DFT results

bare cubic TaN(100), distorted, N atom (bonded to 2 C and Si) of intact adsorbed SiH3(NiPr2), coverage 0.65 per nm² by r²SCAN ΔSCF on r²SCAN+rVV10 geometries (remark: its lab check passed, but had no case like this; the thin slab distorts; the surface is metastable, as it has a lower form; the slab is probably too thin, so it may be 0.4 eV off; at best metastable, as a reacted form is lower) -> initial-state part of the N 1s shift (relative to the substrate's own line) -0.60 eV